According to SevenNet-0 (machine-learned potential), Cs2RuF2I3Br [Fmm2] (remark: doubtful: it relaxed to a cell whose proportions differ from the given one's by over 8%) has a frequency of the highest optical mode at Γ in the computed cell of 512.0 cm^-1 and an excess enthalpy over a mechanical mixture of I4/mmm Cs2RuF2Br4 and I4/mmm Cs2RuF2I4 of -2.041 meV per atom.
At the SG4 level, the (11-20) surface of KScO2 [P63/mmc] (8.0 Å film) (remark: doubtful: it includes the strain energy of another functional's geometry) shows a specific surface energy of 0.96 J/m2.
At the r²SCAN+D4 level, a (0 0 1)-oriented surface of pyrite LiO2 (9.6 Å film) shows an ionization potential (IP) of 5.08 eV.
At the EAM (force field) level, Fe5Pt2PdNi2 [P4mm] shows an elastic constant C44 of 99.37 GPa and a Voigt-Reuss-Hill Poisson ratio ν_VRH of 0.383.
According to r2SCAN, a sheet of Lu2CCl2 [R-3m] (1 layer) has an electron affinity χ of 4.59 eV.
According to WC, substitutional lithium on the zinc site in SrAu3Zn2 [P6/mmm] (25% Li) (remark: doubtful) has a N(E) within ~0.4 eV of E_F of 0.378 states/eV per atom.
According to LDA, Hf3N [P6_322] has a N(E) within ~0.4 eV of E_F of 0.567 states/eV per atom.
At the r2SCAN level, Ba3Au2Zn2As4 [P-3m1] shows a unit-cell edge length a of 4.478 angstrom and a lattice constant c of 16.66 angstrom.
At the SevenNet-l3i5 (machine-learned potential) level, Mg2Si3O8 [C2/m] shows a formation enthalpy of -2.68 eV atom⁻¹.
At the HSE06 level, a (1 0 0)-oriented surface of Ag4Al3 [Immm] (6.1 Å film) shows a work function of 4.11 eV.
According to r2SCAN, Ag2CdGeSeTe3 [Cm] has a V/N of 30.7 Å³ per atom.
According to HSE06, the (110) surface of TiNbPdZn [P4mm] (5.9 Å film) has a calculated energy band gap of 0.00 eV.
According to optB88-vdW, a (0 1 0)-oriented surface of SrS3 [Aea2] (12.1 Å film) has an ionization potential (IP) of 5.08 eV.
At the HSEsol level, substitutional antimony on the germanium site in Ti3Ge [Pm-3n] (1 in 8) shows a N(E) within ~0.4 eV of E_F of 0.990 states/eV per atom.
According to PET-OMat-S (machine-learned potential), substitutional indium on the gold site in Sc2AuAl3 [R-3m] (1 in 8) has a substitutional energy of 1.39 eV.
According to TASK, a (1 0 0)-oriented surface of YCuSb2 [P4/nmm] (6.4 Å film) (remark: doubtful) has a work function of 4.05 eV.
According to LDA, a neutral vanadium-on-molybdenum antisite defect in V5Mo [P-3m1] (36-atom cell) has a N(E) within ~0.4 eV of E_F of 1.458 states/eV per atom.
At the r2SCAN level, a neutral oxygen interstitial in Ga6NP5 [C222] (24-atom cell) shows a largest host-atom relaxation distance of 0.441 angstrom.
According to LDA, a (0001) slab of Co3Pd (about 8 Å thick, with W for the outermost Pd) has a work function of 5.42 eV.
According to SevenNet-0+D3(BJ) (machine-learned potential), YLuO3 [R3c] has an incompressibility of 148 GPa.
According to PBEsol, Ba4S3O [P-43m] (remark: doubtful) has a direction-averaged hole mass m_h (harmonic mean) of 2.862 mₑ.
At the OFR2 level, substitutional tin on the vanadium site in A15 V3Ge (1 in 24) (remark: doubtful: it includes the strain energy of another functional's geometry) shows a substitutional energy of 1.26 eV.
According to r2SCAN, Y6Pd4MgGa [I4/mmm] has a formation enthalpy of -0.74 eV atom⁻¹.
At the DD-RSH-CAM level, a neutral Ga vacancy in GaN [P42/mnm] (32-atom cell) shows a calculated energy gap between occupied and unoccupied states of 1.305 eV, a total spin magnetic moment of the cell of 3 μ_B and a largest on-site spin moment of 0.650 μ_B.
At the MACE-MPA-0 (machine-learned potential) level, BaLa3Mg10Si6 [I4mm] shows an incompressibility of 51 GPa.
At the HSE06 level, a (11-20)-oriented surface of CdBiSb [P3m1] (12.8 Å film) shows a N(E) within ~0.2 eV of E_F of 0.361 states/eV per atom.
As measured, CrPt (CuAuI type, P4/mmm) has an ordered moment of 2.24 μB (for Cr, 300 K, atomically ordered). According to LDA, CrPt [P4/mmm] has a N(E) within ~0.4 eV of E_F of 1.236 states/eV per atom, a spin polarization near the Fermi level of 11.96 % and a largest on-site spin moment of 0.421 μ_B.
According to HSE06, a (0 1 0)-oriented surface of CoCu4Al5 [C2/m] (8.0 Å film) (remark: doubtful: it includes the strain energy of another functional's geometry) has a specific surface energy of 1.56 J/m2.
At the r2SCAN level, Ni2AgCuIn2 [P3m1] shows a V/N of 15.1 Å³ per atom.
According to HSE06, substitutional bismuth on the silicon site (site 4 of 6) in Si8CGe7 [Pmm2] (1 in 16) has a calculated energy gap between occupied and unoccupied states of 0.000 eV.
According to rVV10, substitutional phosphorus on the sulfur site (site 3 of 5) in NbW3S5Te3 [P3m1] (1 in 15) has a substitutional energy of 1.27 eV.
At the SG4 level, TiTaNbMo5 [Immm] (remark: doubtful: it includes the strain energy of another functional's geometry) shows an excess enthalpy over a mechanical mixture of I4/mmm TiTa2Mo5 and I4/mmm TiNb2Mo5 of 0.200 meV per atom.